Calculated properties

formula	space group	case	functional	remark	result
Sc3GaInN5	Imm2	-	SevenNet-0 (machine-learned potential)	-	highest zone-centre vibration of the computed cell 610.1 cm⁻¹
triclinic ordered CoIrSb2Te0.5Se1.5	P1, No. 1	-	HSE06	-	highest zone-centre vibration of the computed cell 294.4 cm⁻¹; energy of mixing from Ir4Sb4TeSe3 and Co4Sb4TeSe3 in the R3 structure 4.109 meV/atom
cubic ordered Cs0.5Rb0.5MgCl3	Fm-3m, No. 225	-	r2SCAN+D3(BJ)-ATM	-	highest zone-centre vibration of the computed cell 289.4 cm⁻¹; energy of mixing from RbMgCl3 and CsMgCl3 in the Pm-3m structure 1.442 meV/atom
rhombohedral VFe3O6	R3, No. 146	-	r²SCAN	not the ground state; doubtful: the result may have an error that comes from the set-up or the analysis	highest zone-centre vibration of the computed cell 759.8 cm⁻¹
cubic HfO2	Pa-3, No. 205	in the unit cell of PtO2	PBEsol	-	highest zone-centre vibration of the computed cell 826.5 cm⁻¹
hexagonal ZrAl2	P6/mmm, No. 191	-	PET-OMAD-S (machine-learned potential)	-	highest zone-centre vibration of the computed cell 419.2 cm⁻¹
triclinic HfTi4Mn	P-1, No. 2	-	PET-OMat-S (machine-learned potential)	-	highest zone-centre vibration of the computed cell 281.7 cm⁻¹
triclinic ZnGaAlSO3	P1, No. 1	-	r²SCAN	-	highest zone-centre vibration of the computed cell 741.9 cm⁻¹; energy of mixing from ZnGaAlS4 and ZnGaAlO4 in the I-4 structure 24.26 meV/atom
rhombohedral MnPtF6	R-3, No. 148	+1% axial strain in the [11-20] direction	r²SCAN	-	highest zone-centre vibration of the computed cell 587.7 cm⁻¹; largest spin moment on one atom 4.249 μB; energy relative to the unstrained cell 0.103 meV/atom; uniaxial stress, positive in tension 0.265 GPa
tetragonal Na2MnSnS4	I-4, No. 82	+2% biaxial strain parallel to (001)	HSE06	-	highest zone-centre vibration of the computed cell 364.6 cm⁻¹; largest spin moment on one atom 4.465 μB; energy relative to the unstrained cell 1.282 meV/atom; mean in-plane stress, positive in tension 0.405 GPa
orthorhombic YZnPtGe2	F222, No. 22	-	PET-OMat-S (machine-learned potential)	-	highest zone-centre vibration of the computed cell 270.6 cm⁻¹
ZnIn3PTe2Se2	P1	-	PBEsol	-	highest zone-centre vibration of the computed cell 323.7 cm⁻¹; energy of mixing from ZnIn3PTe4 and ZnIn3PSe4 in the P1 structure 5.788 meV/atom